When the reaction Hf(OtBu)4 → Hf(OtBu)3* + OtBu* (Hf(OtBu)4 = tetrakis(tert-butoxo)hafnium) at a full inhibitor layer of (dimethylamino)trimethylsilane (bound by SiMe3(NMe2) → SiC5H14N* + ½ H2; 2.0 per nm²) on pristine W(110) (1.48 nm² supercell) is calculated with optB88-vdW//r2SCAN+rVV10 (remark: not checked against measurements; from a constrained structure, not a true saddle; the inhibitors move aside, over an unknown barrier), the ETS − E(separated reactants) is 2.90 eV, the energy barrier with respect to the adsorbed state is 3.98 eV and the increase in TS energy caused by the inhibitor, relative to the uninhibited surface, each at its best site is 5.32 eV. We ran rev-vdW-DF2//r2SCAN+rVV10 on the reaction O-H* + Mo(NtBu)2(NMe2)2 → O-Mo(NtBu)2(NMe2)* + HNMe2 (Mo(NtBu)2(NMe2)2 = bis(tert-butylimido)bis(dimethylamido)molybdenum) at a full inhibitor layer of bis(dimethylamino)dimethylsilane (bound by SiMe2(NMe2)2 + H* → SiC4H12N* + C2H7N; 1.8 per nm²) on amorphous Al2O3 with 7.2 OH per nm² (1.11 nm² cell) (remark: not checked against measurements; an unconfirmed saddle; one patch of a glass that a learned potential made; the slab has a lower form) and found that its ETS − E(separated reactants) is 0.80 eV and its increase in TS energy caused by the inhibitor, relative to the uninhibited surface, each at its best site is 1.69 eV. We ran r2SCAN+rVV10 on the reaction Si2Cl6 → Si(SiCl3)Cl2* + Cl* at a full inhibitor layer of butanethiol (bound by BuSH → C4H9S* + ½ H2; 6.1 per nm²) on pristine Cu(111) (1.48 nm² supercell) (remark: not checked against measurements; a surface atom is drawn up, over an unknown barrier; from a constrained structure, not a true saddle; its electronic state is in doubt) and found that its ETS − E(separated reactants) is 2.22 eV, its energy barrier with respect to the adsorbed state is 2.54 eV and its increase in TS energy caused by the inhibitor, relative to the uninhibited surface, each at its best site is 2.23 eV. We ran optB88-vdW//r2SCAN+rVV10 on the reaction Ru(PhEt)(Et-chd) → Ru(PhEt)* + Et-chd (Ru(PhEt)(Et-chd) = (1-ethyl-1,4-cyclohexadiene)(ethylbenzene)ruthenium) at a full inhibitor layer of acetic acid (bound by AcOH + NH2* → C2H3O2* + NH3; 4.3 per nm²), less one molecule per cell, on amorphous Si3N4 with surface densities of 4.3 NH2 and 4.3 NH per nm² (1.16 nm² supercell) (remark: not checked against measurements; from a constrained structure, not a true saddle; its edge-sharing tetrahedra may be unusually reactive; one patch of a glass that a learned potential made; the slab has a lower form) and found that its ETS − E(separated reactants) is 0.70 eV and its increase in TS energy caused by the inhibitor, relative to the uninhibited surface, each at its best site is -0.25 eV. We ran optB88-vdW//r2SCAN+rVV10 on the reaction [C4H10O3P]H* + Ru(EtCp)(dmpd) → [C4H10O3P]Ru(EtCp)* + Hdmpd (Ru(EtCp)(dmpd) = (2,4-dimethylpentadienyl)(ethylcyclopentadienyl)ruthenium) at a full inhibitor layer of butylphosphonic acid (bound by BuPO3H2 → PC4H10O3* + ½ H2; 5.7 per nm²), less one molecule per cell, on pristine Ru(0001) (1.57 nm² supercell) (remark: not checked against measurements; from a constrained structure, not a true saddle; the reference layer relaxed to a lower form) and found that its ETS − E(separated reactants) is 3.45 eV and its energy barrier with respect to the adsorbed state is 4.21 eV. When the reaction MoOCl4 → MoOCl3* + Cl* at a full inhibitor layer of butylphosphonic acid (bound by BuPO3H2 → PC4H10O3* + ½ H2; 5.9 per nm²), less one molecule per cell, on pristine Mo(110) (1.54 nm² supercell) is calculated with optB88-vdW//r2SCAN+rVV10 (remark: not checked against measurements; the inhibitors move aside, over an unknown barrier; the reference layer relaxed to a lower form; the top may be a constrained point on the way into the layer), the ETS − E(separated reactants) is -0.65 eV. When the reaction [C2H3O2]* + MoCl5 → Cl* + [C2H3O2]MoCl4 at a full inhibitor layer of acetic acid (bound by AcOH + OH* → C2H3O2* + H2O; 0.7 per nm²) on methylated amorphous SiO2 with 2.8 × 10¹⁴ Si-CH3/cm² and 1.4 × 10¹⁴ OH/cm² (SiOCH model) (1.45 nm² supercell) is calculated with rev-vdW-DF2//r2SCAN+rVV10 (remark: not checked against measurements; from a constrained structure, not a true saddle; one patch of a glass that a learned potential made; the slab may have a lower form), the ETS − E(separated reactants) is 0.71 eV and the energy barrier with respect to the adsorbed state is 1.16 eV. When the reaction O-H* + HfCpCl3 → O-Hf(C5H5)Cl2* + HCl (HfCpCl3 = trichloro(cyclopentadienyl)hafnium) at a full inhibitor layer of bis(dimethylamino)dimethylsilane (bound by SiMe2(NMe2)2 + H* → SiC4H12N* + C2H7N; 1.7 per nm²), less one molecule per cell, on amorphous HfO2 with 6.7 OH per 100 Å² of surface (1.19 nm² supercell) is calculated with optB88-vdW//r2SCAN+rVV10 (remark: not checked against measurements; from a constrained structure, not a true saddle; one patch of a glass that a learned potential made), the ETS − E(separated reactants) is -0.91 eV, the energy barrier with respect to the adsorbed state is 0.39 eV and the increase in TS energy caused by the inhibitor, relative to the uninhibited surface, each at its best site is 0.28 eV. We ran r2SCAN on r2SCAN+rVV10 geometries on the reaction Si-H + HCl → Si-Cl + H2 of one molecule with one Si-H bond in a-SiC:H (42 at.% H, Si40C44H60) (for a single site chosen for its low-energy transition state, bond length 1.49 Å, the Si under attack bound to 1 H and 3 C and the departing H to 1 Si) (remark: barely checked against measurements; the glass is a bond-switching model; probably about 0.2 eV too low, to judge by coupled cluster on molecules) and found that its reaction barrier measured from the free molecule and the empty glass is 1.00 eV and its E_act with respect to the molecule's most favorable state next to the bond is 0.90 eV. We ran rev-vdW-DF2//r2SCAN+rVV10 on the reaction MoO2Cl2 → MoO2Cl2* (between the inhibitors) at a full inhibitor layer of aniline (bound by aniline → C6H6N* + ½ H2; 4.5 per nm²) on pristine (100) surface of TiN (1.78 nm² supercell) (remark: not checked against measurements; the top may be a constrained point on the way into the layer) and found that its ETS − E(separated reactants) is 0.95 eV. When the reaction Si-C + HCl → Si-Cl + H-C of one molecule with one Si-C bond in hybrid organosilica glass (SiCOH) with CH2 substituted for one in four bridging oxygens (simulation cell Si32C16O48H32) (scissile bond of 1.87 Å chosen to give a low-energy transition structure, attacked Si center bearing 2 O and 2 C, departing C bearing 2 H and 2 Si, angled 108°, 108° and 120° from that bond) is calculated with rev-vdW-DF2 on r2SCAN+rVV10 geometries (remark: barely checked against measurements; the glass is a bond-switching model; probably about 0.2 eV too low, to judge by coupled cluster on molecules), the reaction barrier measured from the free molecule and the empty glass is 1.06 eV and the E_act with respect to the molecule's most favorable state next to the bond is 1.32 eV. We ran optB88-vdW//r2SCAN+rVV10 on the reaction O-[C3H9Si]* + HfCl4 → O-HfCl3* + [C3H9Si]Cl at a full inhibitor layer of (dimethylamino)trimethylsilane (bound by SiMe3(NMe2) + H* → SiC3H9* + C2H7N; 2.7 per nm²) on amorphous WO3 with 4.1 × 10¹⁴ OH/cm² (model of W native oxide) (1.46 nm² supercell) (remark: not checked against measurements; from a constrained structure, not a true saddle; one patch of a glass that a learned potential made) and found that its ETS − E(separated reactants) is 1.64 eV and its energy barrier with respect to the adsorbed state is 2.18 eV. When the reaction Ru(tmm)(CO)3 → Ru(tmm)(CO)2* + CO (Ru(tmm)(CO)3 = tricarbonyl(trimethylenemethane)ruthenium) at a full inhibitor layer of acetylacetone (enol) (bound by Hacac + OH* → C5H7O2* + H2O; 3.0 per nm²) on monoclinic ZrO2(-111), hydroxylated (4.5 bridging OH per nm²) (1.33 nm² supercell) is calculated with HSE06-D3(BJ)//r2SCAN+rVV10 (remark: not checked against measurements; from a constrained structure, not a true saddle), the ETS − E(separated reactants) is 3.70 eV, the energy barrier with respect to the adsorbed state is 4.20 eV and the increase in TS energy caused by the inhibitor, relative to the uninhibited surface, each at its best site is 2.99 eV. When the reaction Si-O + H2 → Si-H + H-O of one molecule with one Si-O bond in Si27C18O45H54 model of organosilicate glass (SiCOH) with a methyl-to-silicon ratio of 2:3 (scission of a representative 1.61 Å bond, with 4 O around the attacked silicon and 2 Si subtending 145° at the leaving oxygen) is calculated with r2SCAN+rVV10 (remark: barely checked against measurements; the glass is a bond-switching model; probably about 0.2 eV too low, to judge by coupled cluster on molecules), the reaction barrier measured from the free molecule and the empty glass is 2.68 eV and the E_act with respect to the molecule's most favorable state next to the bond is 2.77 eV. We ran r2SCAN on r2SCAN+rVV10 geometries on the reaction Al-O + NH3 → Al-NH2 + H-O of one molecule with one Al-O bond in a-HfAl2O5 (minimum from a search over such bonds) (remark: barely checked against measurements; a learned potential made the glass; probably about 0.2 eV too low, to judge by coupled cluster on molecules; the search is unsure in glasses with a metal; includes a lasting rearrangement of the glass) and found that its reaction barrier measured from the free molecule and the empty glass is 0.89 eV. We ran r2SCAN+rVV10 on the reaction O-H* + MoCl5 → O-MoCl4* + HCl at a full inhibitor layer of ethanol (bound by EtOH + OH* → C2H5O* + H2O; 4.7 per nm²), less one molecule per cell, on amorphous Ta2O5 with 4.7 OH per 100 Å² of surface (1.27 nm² supercell) (remark: not checked against measurements; a surface atom is drawn up, over an unknown barrier; one patch of a glass that a learned potential made; the slab has a lower form; the top may be a constrained point on the way into the layer) and found that its ETS − E(separated reactants) is -0.16 eV and its increase in TS energy caused by the inhibitor, relative to the uninhibited surface, each at its best site is 1.99 eV.